Simulation summary

When hole carriers in rhombohedral ordered CdTe0.25S0.75 in R3m, rhombohedral is calculated with r2SCAN + SOC (remark: The undoped crystal's own electrons and holes change the coefficient by 10 μV/K or more up to 10¹⁹ per cm³ at 300 K, up to 10¹⁹ at 600 K and up to 10²⁰ at 900 K, and the second set's often at heavier doping and lower temperature too. Those values, of which some even have their sign reversed, hang on the gap, and on giving electrons and holes the same relaxation time. r2SCAN usually makes a gap too narrow. HSE06 gives these bands a gap of 0.37 eV), the Seebeck coefficient at 900 K (doping 1e+18 per cm³) is -51 μV/K, the Seebeck coefficient at 900 K (doping 1e+19 per cm³) is -9 μV/K and the Seebeck coefficient at 900 K (doping 1e+20 per cm³) is 109 μV/K.